Simulation summary

Al3LiCa2 (space group C2/m) by SevenNet-0 (machine-learned potential) → excess enthalpy over a mechanical mixture of Fd-3m CaAl2 and Fd-3m CaLi2 -15.80 meV atom⁻¹